DFT results

Sc3TeS (Pnma) by r²SCAN => magnetization M 0.00 μ_B/atom
GdRhIn2 (Cmcm) by r²SCAN => magnetization M 1.85 μ_B/atom
Sc3O4Br (Cmcm) by r²SCAN => magnetization M 0.00 μ_B/atom
LaNdZr2O7 (Imma) by r²SCAN (remark: 4f moments left out) => magnetization M 0.00 μ_B/atom
YSc2S4 (C2/m) by r²SCAN => magnetization M 0.00 μ_B/atom
Sc6CuAl3 (P21/m) by r²SCAN (remark: the magnetic order is undecided) => magnetization M 0.11 μ_B/atom
LiNi3Si (Cmcm) by r²SCAN => magnetization M 0.00 μ_B/atom
Cs2Pd3S4 (Fmmm) by r2SCAN+rVV10 => magnetization M 0.00 μ_B/atom
GeSiSe3 (P21/c) by HSE06+D3 => magnetization M 0.00 μ_B/atom
RuMo7S16 (Amm2) by r2SCAN+rVV10 => magnetization M 0.00 μ_B/atom
NbSe2Cl2 (P-1) by r2SCAN+rVV10 => magnetization M 0.00 μ_B/atom
ordered Cd0.75Zn0.25Se (P-43m) by r²SCAN => magnetization M 0.00 μ_B/atom
BiAsSe3 (R3m) by HSE06+D3 => magnetization M 0.00 μ_B/atom
Y5Al2O2 (Imma) by GGA-PBEsol => magnetization M 0.00 μ_B/atom
ScNi4P2 (P42/mnm) by LDA => magnetization M 0.00 μ_B/atom
orthorhombic MgSiO3 perovskite by r²SCAN => magnetization M 0.00 μ_B/atom
NiIrGe2 (Pmn21) by r²SCAN => magnetization M 0.00 μ_B/atom
Ba2Cu2ZrS5 (C2/m) by r²SCAN => magnetization M 0.00 μ_B/atom
IrAl3 (P63/mmc) by r²SCAN => magnetization M 0.00 μ_B/atom
BaGa12O19 (P63mc) by HSE => magnetization M 0.00 μ_B/atom
Ni3Sn2Sb (Cmcm) by r²SCAN => magnetization M 0.00 μ_B/atom
Rb2HgSnTe4 (I-42m) by HSE => magnetization M 0.00 μ_B/atom
Pr3Cu4Sn4 (Immm) by r²SCAN (remark: 4f moments left out) => magnetization M 0.00 μ_B/atom
ordered CdSe0.5S0.5 (P-4m2) by r2SCAN+rVV10 => magnetization M 0.00 μ_B/atom